| Compound | System | Method | Remark | Activation energy of diffusion, formation plus migration (along [11-1], stoichiometric crystal at 300 °C) [eV] | Activation energy of diffusion, formation plus migration (across [11-1], stoichiometric crystal at 300 °C) [eV] |
|---|---|---|---|---|---|
| single Si vacancy at the Si-terminated C11b-MoSi2(112) surface | top atoms shifted to the lowest form found in the cut's own cell | r²SCAN | this method missed its lab check on pure metals' adatoms; may depend on the cell's size; this form of the face wouldn't be stable in equilibrium; may not be converged with the cell's size | 1.94 | 1.14 |